According to HSE06 + spin-orbit coupling, the AlAs/Si0.03125Ge0.875Sn0.09375 interface on Ge(110) (remark: a layer has next to no gap) has a theoretical bandgap of the first layer of 1.97 eV.
According to a dielectric-dependent hybrid + spin-orbit coupling, the Sr0.5Pb0.5Hf0.5Sn0.5O3/LaAlxLu1−xO3 (x = 0.25) interface on Sr0.5Pb0.5Hf0.5Sn0.5O3(001) has a theoretical bandgap of the first layer of 4.53 eV and a theoretical bandgap of the second layer of 6.37 eV.
At the HSE06 + spin-orbit coupling level, GaN/In0.3125Al0.375Ga0.3125N on GaN(10−10) shows a theoretical bandgap of the first layer of 3.22 eV and a theoretical bandgap of the second layer of 2.79 eV.